Formula  Space group  System  Functional  Remark  Result
CrPS4  C2/m  sheet, 1 layer  r2SCAN+rVV10  -  cleaving energy 0.28 J m-2
Se2 Te1 Zn3  No. 119  -  PBEsol  -  Debye temperature derived from elastic moduli 253.8 K
PdPb2  I4/mcm  (100) surface, 13.8 Å film  HSE06  -  mean density of states in a window of roughly ±0.2 eV centred on E$_{F}$ 0.449 states/eV per atom
Al1 Ta1 Ti1  No. 194  -  EAM (force field)  without LO-TO splitting  highest optical phonon frequency at Γ 291 cm^-1
Ag1 Te8 V4  No. 119  neutral vanadium self-interstitial, 26-atom cell, from the pure elements  PBEsol  -  formation energy 1.08 eV
Fe2RuIr8  C2/m  -  MACE-MPA-0 (machine-learned potential)  not the ground state  transverse acoustic velocity v$_{T}$ in polycrystalline form 3.240 km/s; Debye temperature derived from elastic moduli 444.8 K
breathing pyrochlore CuInCr$_{4}$S$_{8}$  -  titanium-on-chromium substitution, 1 in 8  HSE06  doubtful  net μ$_{spin}$ per cell 20 μ_B; maximum local spin moment 3.030 μ_B
Ba1 Mg6 Zn4  No. 187  indium-on-zinc substitution (8-fold site), 1 in 12  PBEsol  -  energy of substitution -0.30 eV
In1 Rh2 Ta2  No. 139  (101) facet, 9.3 Å film  r2SCAN+SOC  doubtful: it includes the strain energy of another functional's geometry  surface energy γ 2.36 J m-2
ordered Hg$_{0.6}$Zn$_{0.4}$Se  No. 8  -  HSE06  -  calculated width of the largest electronic gap close to E$_{F}$ 0.381 eV; calculated energy gap between occupied and unoccupied states 0.381 eV
Ag2 Au5 Mg1  No. 12  cadmium-on-magnesium substitution, 1 in 4  r2SCAN  -  mean density of states in a window of roughly ±0.4 eV centred on E$_{F}$ 0.272 states/eV per atom
Ge2 Pt1 Zr2  No. 12  -  LDA  doubtful: it includes the strain energy of another functional's geometry  enthalpy of formation -0.94 eV atom⁻¹
beta-Mg$_{2}$Si  -  (111) facet, 14.6 Å film  HSE06@PBE  -  conduction band minimum below the vacuum level 2.63 eV
In1 N3 Sc1 Y1  No. 59  (010) facet, 4.7 Å film  SCAN+rVV10  -  calculated minimum direct band gap 1.932 eV
CaZnSbH  R3m  (11-20) surface, 6.4 Å film  HSE06  -  ionization potential (IP) 4.68 eV
Nb1 Si4 Ta1 Zr4  No. 83  -  SevenNet-l3i5 (machine-learned potential)  -  bulk modulus 150 GPa